r2SCAN+rVV10 with HSE06 band edges gives Na on the Cs site in CsNaTe in P4/nmm a photoluminescence linewidth at 300 K for recombination of a conduction-band electron with the defect in charge state +1 of 0.39 eV.

HSE06 gives a random solid solution of Gd₀.₃₇₅Bi₀.₆₂₅VO₄ in I4₁/amd a calculated band gap E_g of 4.1 eV.

r2SCAN predicts that the N-Na pair (N_O–Na_Zn) in wurtzite zinc oxide in P6₃mc (remark: N_O–Na_Zn(+4) may not be converged) has a metastable trap level E_t − E_v (+4/+3) of -0.24 eV.

HSE06 gives the F-H pair (Fᵢ–Hᵢ) in cubic calcium fluoride a complex binding energy (Fᵢ⁰ + Hᵢ⁺¹ -> (Fᵢ–Hᵢ)⁺¹, energy released on pairing) of 0.20 eV, a complex binding energy (Fᵢ⁻¹ + Hᵢ⁺¹ -> (Fᵢ–Hᵢ)⁰, energy released on pairing) of 1.48 eV and a complex binding energy (Fᵢ⁻¹ + Hᵢ⁻¹ -> (Fᵢ–Hᵢ)⁻², energy released on pairing) of -0.35 eV.

HSE06 gives O on N's site in C9H10N4S2 in P-1 (site 2i at 0.39 0.29 0.87) a trap level E_t − E_v (+1/0) of 2.14 eV, a trap depth E_c − E_t (+1/0) of 2.07 eV, a trap level E_t − E_v (0/-1) of 2.26 eV and a trap depth E_c − E_t (0/-1) of 1.95 eV.

r2SCAN with HSE06 band edges gives Zn on Sc's site in cubic Sc2O3 in Ia-3 (site 8a at 0 0 0) a trap level E_t − E_v (0/-1) of 1.23 eV and a trap depth E_c − E_t (0/-1) of 4.47 eV.

HSE06 gives the (010) surface of Mg3VO4 in Cmmm (ending in Mg2O2 over MgVO2, from the bulk band edges) a conduction band minimum below the vacuum level of -0.3 eV.

r2SCAN with HSE06 band edges gives Li substituting for Sr in Sr₆ZrO₈ in Fm3̄m (in the growth that favours it most) an energy of defect formation with the Fermi level at the gap centre of 0.23 eV.

r2SCAN with HSE06 band edges gives a missing S atom in Ag₂HgGeS₄ in I4̄2m a zero-phonon energy for hole capture at a centre of charge +1 of 0.99 eV, a lattice relaxation energy for hole capture by the +1 charge state of 0.49 eV, a mean energy of the phonons coupled to hole capture by a centre of charge +1 of 18 meV, a lower bound on the electron–phonon coupling strength (Huang–Rhys S) for hole capture at defect charge +1 of 27.7, a ΔE_b (classical, nonradiative hole capture, q = +1) of 0.13 eV and an E_em (radiative h⁺ capture, initial charge +1) of 0.50 eV.

HSE06 gives interstitial Ti in normal spinel Mg2TiO4 in Fd-3m a trap level E_t − E_v (+4/+3) of 2.87 eV, a trap depth E_c − E_t (+4/+3) of 3.43 eV, a trap level E_t − E_v (+3/+2) of 2.93 eV, a trap depth E_c − E_t (+3/+2) of 3.37 eV, a trap level E_t − E_v (+2/+1) of 4.57 eV and a trap depth E_c − E_t (+2/+1) of 1.73 eV.

HSE06 gives a (101)-oriented surface of SrZnSbF in P4/nmm (top layer Sb, then ZnF, from the bulk band edges) a conduction band minimum below the vacuum level of 3.8 eV.

HSE06 predicts that a (101)-oriented surface of HgBeS₂ in I4̄2d (top layer a half layer of S, then Hg, from the bulk band edges) has an IP of 6.9 eV.

HSE06 gives the (001) surface of CsCd4As3 in P4/mmm (ending in half a plane of Cs over As, from the bulk band edges) an IP of 2.1 eV.

r2SCAN+rVV10 with HSE06 band edges predicts that a missing Bi atom in Rb₃Ac₂BiS₆ in C2/m (in the growth that favours it most) has a defect formation energy of the -3 charge state for E_F at the valence band edge of 7.12 eV.

HSE06 gives the Mg-Mg pair (Mg_Zr–Mg_Zr) in monoclinic zirconium dioxide in P2₁/c (remark: the host may rearrange around Mg_Zr–Mg_Zr(0)) a μ_spin(q = 0) of 0 Bohr magnetons.

r2SCAN+rVV10 predicts that a (101̄0)-oriented surface of Na₂(NH₃)₂B₁₂H₁₂ in P3̄m1 (top layer H, then H and NaN) has a surface energy of 0.1 J/m².